## Ag$_{3}$Pd$_{6}$V [P2$_{1}$/m]
r²SCAN results
net moment: 0.00 μB per atom